Simulation summary

Calculations on ScPtSi (Pnma) (r2SCAN structure, axes b < a < c) with LAK + Boltzmann transport with a constant mean free path (remark: the same calculation in r2SCAN missed its lab check; so anisotropic that a polycrystal's value can lie far from the mean) yield a low-field Hall coefficient R_0 for H ∥ a at T = 295 K of 3.75 ×10⁻¹⁰ m³/C, a low-field ordinary Hall constant at 295 K for a field applied along the b direction (positive if hole-like) of 2.68 ×10⁻¹⁰ m³/C, an ordinary weak-field Hall coefficient at 295 K with the field along the c axis (negative for electron-like carriers) of 3.01 ×10⁻¹⁰ m³/C and a 295 K ordinary Hall coeff. (low field, avg. over directions, − for electrons, + for holes) of 3.15 ×10⁻¹⁰ m³/C.
With unimolecular rate theory on ωB97M(2)//PBE0-D3(BJ), we obtain for gaseous CH3NCCH2 (10 Pa in N2 carrier gas at 100 Pa) (remark: the same calculation in ωB97M-V missed its lab check on main-group rates; faster routes may be missing) a log k upper limit (base 10, k in s⁻¹) for total one-step unimolecular decomposition at 100 °C of -14.1, a log k upper limit (base 10, k in s⁻¹) for total one-step unimolecular decomposition at 200 °C of -8.0, a log k upper limit (base 10, k in s⁻¹) for total one-step unimolecular decomposition at 300 °C of -4.1, a log k upper limit (base 10, k in s⁻¹) for total one-step unimolecular decomposition at 400 °C of -1.4 and a conservative (lower-bound) decomposition temperature, total one-step unimolecular rate of 0.01 s⁻¹ of 375 °C.
Calculations on the reactant complex of the gas-phase abstraction Ru(dmbd)(CO)3 + OH → Ru(CH3C(CH2)C(CH2)CH2)(CO)3 + H2O (doublet; dmbd: 2,3-dimethylbutadiene) with ωB97X-D3(BJ) yield a C–H separation for the bond that undergoes scission in the reaction of 1.10 Å, a MBO(C–H) for the bond broken during the reaction of 0.93, a d(O–H) for the bond formed by the reaction of 2.17 Å and an O-H MBO (bond formed on reaction) of 0.00.
With DFT (r2SCAN), we obtain for the bound Cl–vacancy pair, with the vacancy on the Ta site, in tantalum carbide (Fm-3m) (Cl with 5 Ta and 9 C neighbors, host C shifted to off-lattice positions) (remark: rough, from a coarse k-mesh) a relaxation volume ΔV_rel of 6.3 Å³.
Calculations on V_{O} in HZO (Pc) (at an O site coordinated by 2 Hf and 2 Zr (mean distance 2.19 Å), magnetic moment 1 μB in charge state +1 and 0 μB in charge state 0, metastable configuration in charge state +1) with hybrid DFT (HSE06) (remark: such barriers missed their lab check, and real ones can be far lower) yield a classical thermal barrier for electron capture from the 1D configuration-coordinate model, starting charge state +1 of 0.21 eV and a Marcus activation energy for electron capture by the defect in charge state +1 of 0.17 eV.
Calculations on an O atom (bonded to 3 In and 1 Zn; 3.24 Å from the defect) at interstitial H (charge -1; as a hydroxyl; nearest metals In at 2.6 Å, Zn at 2.7 Å, In at 2.7 Å, In at 2.7 Å and Zn at 2.8 Å) in amorphous In-Zn-O with In:Zn = 2:1 with LAK on r2SCAN geometries (remark: such values missed their lab check; a learned potential made the glass; it may ionize in a larger cell; metals trap two of the electrons, and in HSE06 such forms are almost never as stable as charge +1) yield a ¹⁷O C_Q of -3.02 MHz.
Calculations on adsorbed Ru(CO) on Ru(0001) with preadsorbed N at 3.9 atoms/nm² (1.02 nm² of surface per periodic cell) with rev-vdW-DF2 (remark: this method missed its lab check on clean surfaces; the search may have missed a lower arrangement of the layer) yield a formation energy relative to Ru(s), CH4(g), H2O(g) and H2(g) of 2.66 eV and an adsorption energy relative to that on the clean surface (positive = destabilized) of 0.41 eV.
With HSE06 on r2SCAN+rVV10 geometries, we obtain for monoclinic (P21/c) ZrO2 with Ni on 3.12% of the cation sites and compensating vacancies on 1.56% of the O sites (stress-free, one quasi-random Zr31NiO63 cell) (remark: not checked against measurements) a relative energy (polar Pca2_1 phase = 0) of -58.2 meV per formula unit.
Calculations on the reaction MoO(OH)Br2* → MoO2Br2* + H* on Mo(111) with optB88-vdW//rev-vdW-DF2 (remark: this method puts whole depositions too far uphill) yield a reaction energy relative to isolated adsorbed species, without coadsorbate interactions of -0.93 eV.
Calculations on gaseous RhH2Cl(PF3) with ωB97X-D3(BJ) yield an electric dipole moment of 3.62 D.
With r2SCAN+rVV10, we obtain for one NH3 molecule in low-density amorphous SiO2 (passing through a ring of 9 Si and 9 O at one periodic cell's bottleneck, centred 2.26 Å from the nearest atom of the undisturbed structure, closest contact 2.16 Å between H of the gas and O of the glass) (remark: the glass is a bond-switching model; a lower path may be missing) a hopping distance for the barrier crossing of 3.6 Å, a maximum host-atom displacement between the endpoints of the migration step of 0.5 Å, a diffusion barrier of that individual hop from its less stable site, with coarser settings of 0.57 eV and an energy barrier for that single jump from its lower-energy side at coarser settings of 0.70 eV.
Calculations on the gas-phase ion-pair formation e⁻ + SnMe3(OSiMe3) → SnMe3⁺ + OSiMe3⁻ + e⁻ with PBE0-D3(BJ)//ωB97X-D3(BJ) (remark: not checked against measurements) yield a minimum energy thermochemically required for the reaction at 0 K of 7.73 eV.
With optB88-vdW//r2SCAN+rVV10, we obtain for the reaction SiH3Me → SiH2Me* + H* (opening one of the surface's Si-Si bonds; SiH3Me = methylsilane) on Si(100)-(2×1) with two H per dimer, one on each dimer atom (cell footprint 1.18 nm²) (remark: r2SCAN+rVV10 missed its lab check on barriers) an E_a from the adsorbed state of 2.17 eV and a ΔE‡ relative to the separated reactants of 1.84 eV.
With r2SCAN+rVV10, we obtain for a free-standing (111) slab of monoclinic (P21/c) HfO2 with 5 cation layers (double-sided HF adsorption, 1 per side per 49 Å² cell) (remark: not checked against measurements; sensitive to the arrangement of H; the k-mesh can miss a band edge) a bulk-referenced electron affinity (average of the two surfaces) of 3.18 eV.
With PBEsol + transition-state theory with r2SCAN vibrations, we obtain for scandium monosilicide (Cmcm) (stoichiometric composition) (remark: the same calculation in r2SCAN missed its lab check on diffusion in compounds; a lower path may exist) a local Arrhenius slope −k_B ∂ln D/∂(1/T) at 300 °C for net-transport, non-tracer D of whole formula units along b of 5.08 eV, a log10 of the mass-transport (not tracer) diffusion coefficient of whole formula units in cm²/s at 100 °C along the b axis of -67.7, a log10 of the mass-transport (not tracer) diffusion coefficient of whole formula units in cm²/s at 300 °C along the b axis of -43.8 and a log10 of the mass-transport (not tracer) diffusion coefficient of whole formula units in cm²/s at 400 °C along the b axis of -37.1.
With r2SCAN + SOC, we obtain for NbRh3 (Pm-3m) (r2SCAN structure) a ρ₀λ figure of merit in the constant-mean-free-path approximation of 9.53 ×10⁻¹⁶ Ω m².